First-principles data

Formula	Space group	System	Functional	Remark	Result
NbCoAl	I4mm	tungsten atom occupying a niobium lattice site (W_Nb), 1 in every 9 substituted	PET-OMat-S (machine-learned potential)	-	substitutional energy 0.39 eV
ReSi5N8	P1	middle impurity pair	r2SCAN+rVV10	doubtful: the reference from which the result counts may be unsound	E_int of the pair (< 0 for attraction) -0.890 eV
V2Al3	P4132	(001) surface, 10.0 Å film	hybrid DFT (HSE06)	-	work function 4.20 eV
Ta2V2CN3	P3m1	(11-20) slab, film thickness 6.2 Å	DFT (PBEsol)	-	work function 4.38 eV
Ir2Si	Pnma	gold atom occupying a silicon lattice site (Au_Si), 1 in every 8 substituted	r2SCAN+rVV10	-	density of states N(E) averaged over approximately EF ± 0.4 eV 0.505 states/eV per atom
Au5Ag4In2	Pbam	-	SevenNet-l3i5 (machine-learned potential)	-	GH 13.33 GPa; Young's modulus (Voigt–Reuss–Hill average) 38.20 GPa; ν (Hill average) 0.432; isotropic aggregate VP 2.944 km s⁻¹; aggregate shear-wave velocity VS 1.016 km s⁻¹; Debye characteristic temperature from elastic data 128.4 K
RbAgO2	Pmmm	fluorine atom occupying an oxygen lattice site (F_O), 1 in every 16 substituted	DFT-LDA	doubtful: it includes the strain energy of another functional's geometry	substitutional energy -1.32 eV
Ti2GeN	P63/mmc	niobium atom occupying a titanium lattice site (Nb_Ti), 1 in every 16 substituted	DFT (r2SCAN)	-	lattice constant a 3.038 Å; cell parameter along the c axis 12.85 Å; average of the 3 shortest interatomic distances from the doping site 2.189 Å; change in average atomic volume 0.684 %
Sc5S2	C2/c	-	DFT (r2SCAN)	-	density of states N(E) averaged over approximately EF ± 0.4 eV 0.907 states/eV per atom
SrCuCo2F8	Cmmm	-	MACE-MPA-0 (machine-learned potential)	-	compression modulus 60 GPa
Ga5AlP4As2	Pm	silicon atom occupying a phosphorus lattice site (Si_P) (site 1 of 4), 1 in every 8 substituted	hybrid DFT (HSE06)	-	calculated largest gap near EF 1.559 eV; calculated electronic gap between occupied and empty levels 0.000 eV
La2Pt2Ge3	P21/m	potassium atom occupying a lanthanum lattice site (K_La) (9-fold site), 1 in every 8 substituted	rev-vdW-DF2	doubtful: it includes the strain energy of another functional's geometry	substitutional energy 2.34 eV
GeSb4S7	P-3m1	Ag substituting for Ge, 1 in 4	hybrid DFT (HSE06)	-	calculated largest gap near EF 0.724 eV; calculated electronic gap between occupied and empty levels 0.000 eV
Zr6BiSb	Pm-3	-	DFT (r2SCAN)	-	lattice constant a 5.651 Å
RbCrSe2	R3m	-	hybrid DFT (HSE06)	-	calculated largest gap near EF 1.615 eV; calculated electronic gap between occupied and empty levels 1.615 eV; maximum local spin moment 3.227 μB
MoPd6Al	P4/mmm	tin atom occupying an aluminum lattice site (Sn_Al), 1 in every 4 substituted	HSE12s	-	density of states N(E) averaged over approximately EF ± 0.4 eV 0.305 states/eV per atom; spin polarization around the Fermi energy 42.96 %; maximum local spin moment 1.741 μB